Computed values

The (111) surface of Zr6Pd7Ga16 (Fm-3m) was studied in DFT-r2SCAN, where its surface energy equals 1.32 J/m².
antimony pentafluoride (C2/c) was studied in rev-vdW-DF2, where its total magnetic moment per atom equals 0.00 μB per atom.
LiGeTaO5 (C2/c) was studied in HSE06 (on a learned potential's structures, which DFT didn't relax again where its forces were small, with any size correction from that potential's own relaxations, and in HSE06's lattice), where its HSE06 diffusion barrier for interstitial copper along the most favourable path equals 0.351 eV.
HgCd15Zn16Se32 (I-4m2) was studied in HSEsol, where its theoretical density equals 5.66 g/cm³ and its energy above the convex hull of competing phases equals 13 meV atom⁻¹.
Within r2SCANh, Be16Ge8Si8BiP31 (P1) is found to have a calculated E_g (with SOC) of 1.30 eV, a theoretical density of 3.19 g/cm³ and an energy above the convex hull of competing phases of 25 meV atom⁻¹.
Within DFT-r2SCAN, the (100) surface of ThTaN3 (Pnma) is found to have a surface energy of 1.46 J/m².
Within DFT-r2SCAN, HfPt4Zn3 (Pmma) is found to have a hydrogen adsorption energy calculated with the r²SCAN functional of -0.33 eV, a r²SCAN adsorption energy of OOH of 2.032 eV and a ΔE(H*) − ΔE(OOH*) computed with r2SCAN of -2.36 eV.
The (010) surface of TiW2O8 (P2/c) was studied in DFT-r2SCAN, where its ionization potential equals 9.03 eV.
Sc4SnTe4 (C2/m) (elements: metals) was studied in r2SCAN+rVV10, where its E_form of the lowest-energy stoichiometric antisite pair equals 0.75 eV.
NaSn2Te3 (C2/m) was studied in r2SCAN+rVV10, where its B_0 equals 40 GPa.
ZnMnGeO4 (Pnma) was studied in r2SCAN+U, where its B_0 equals 128 GPa.
The (110) surface of Ca3Pd4As4 (Pmmm) was studied in DFT-r2SCAN, where its vacuum work function equals 3.90 eV.
Within DFT-r2SCAN, the (121) surface of CaBe8Cd7Sn16P32 (P-4) (remark: perhaps lowered by a distortion) is found to have a surface energy of 0.81 J/m².
Within r2SCAN+rVV10, the (010) surface of CaPb2O2Br2 (C2/m) (atoms: as cut) is found to have a semilocal ionisation potential IP = E_vac − E_V of 7.15 eV and an electron affinity χ from a semilocal functional of 4.40 eV.
Within r2SCAN+U, a neutral O vacancy in K2Fe4O7 (P-31m) (oxygen chemical potential at its upper limit) is found to have an E_f of 3.84 eV.
Within DFT-r2SCAN, the (331) surface of Ti2MoIr (Fm-3m) is found to have a vacuum work function of 4.11 eV.
The (120) surface of La3Pd5Si (Imma) was studied in DFT-r2SCAN, where its vacuum work function equals 3.13 eV.
Within r2SCAN+rVV10, the (101) surface of Tl2Hg3Te4 (C2/c) is found to have a surface energy of 0.35 J/m².
Within DFT-r2SCAN, a neutral O vacancy in Ba6PtTi5O18 (P3m1) (O-rich) is found to have an E_f of 2.28 eV.
Within r2SCAN+rVV10, SrAg3As2 (C2/m) is found to have an elongation of the equilibrium crystal shape of 1.05, an ECS flatness of 1.13, an area fraction of the dominant facet family in the Wulff shape of 17 %, a ⟨γ⟩_Wulff of 0.818 J/m², a formation energy of a 5 nm nanoparticle of -0.310 eV per atom and a sphericity (Wulff construction) of 0.94.
Bi2OS2 (C2/m) was studied in r2SCAN+D4, where its ΔE_f equals -0.73 eV per atom.
Within the study of adsorption in HSE06 (starting from r2SCAN's structures), the (001) surface of AgAl3As2Se2 (P-4m2) is found to have a hydrogen adsorption energy calculated with the HSE06 hybrid functional of 1.57 eV.
Within r2SCANh, Ca7Pd8ScTe8O48 (P1) is found to have an atomic volume of 12.6 Å³/atom.
Within DFT-r2SCAN, the (131) surface of Ni4Si (Cmmm) is found to have a surface energy of 2.24 J/m².